crystal, system, method, remark, change in Gibbs energy on reaction at 25 °C [kJ mol⁻¹], ΔE_elec of reaction [kJ mol⁻¹]
the aqueous reaction NH3 + Al(OH)2(OAl(OH)2(H2O))(H2O) → Al(OH)2(NH2)(H2O) + Al(OH)3(H2O), "undissociated molecules at 1 mol/L in pure water, no explicit solvent", ωB97M-V/SMD//B3LYP-D4, checked against only a few measurements, 10.4, 21.8